DFT results

Compound & Symmetry & Theory & Colour CIELAB (L*) & Colour CIELAB (a*) & Colour CIELAB (b*) & Colour CIELAB (C*) \\
\hline
Hf$_{4}$NiRh & I422, tetragonal & r2SCAN & 80 & 0.00 & 3 & 3 \\
Pd$_{8}$Au$_{2}$Sn & C2/m, monoclinic & r2SCAN & 82 & 1 & 4 & 4 \\
SrRh2GeAs & I4mm & r2SCAN & 75 & 2 & 5 & 5 \\
Hf2Ta2Al3 & P6/mmm & r2SCAN & 83 & -2 & 2 & 3 \\